Computed values

With SevenNet-0 (machine-learned potential), we obtain for W5Cr4 [I4/mmm] a formation energy of -0.10 eV atom⁻¹.
Calculations on SrPbO2 [P-3m1] with DFT (PBEsol) yield a formation energy of -1.82 eV atom⁻¹.
Calculations on TiAlPt10P2 [I4/mmm] with DFT (PBEsol) yield a formation energy of -0.68 eV atom⁻¹.
With DFT-LDA, we obtain for WPd2NiGe2 [P-4m2] (remark: doubtful: it includes the strain energy of another functional's geometry) a formation energy of -0.08 eV atom⁻¹.
Calculations on NiCoSn8 [C222] with r²SCAN+rVV10 (remark: doubtful: it includes the strain energy of another functional's geometry) yield a formation energy of -0.02 eV atom⁻¹.
With RPA@r²SCAN, we obtain for V3Nb2 [R-3m] a formation energy of 0.04 eV atom⁻¹.
Calculations on ZnGaSnSb3 [Imm2] with BEEF-vdW yield a formation energy of -0.07 eV atom⁻¹.
With HSE06 hybrid DFT, we obtain for Cu2ZnSiSe2Te2 [C2] a formation energy of -0.42 eV atom⁻¹.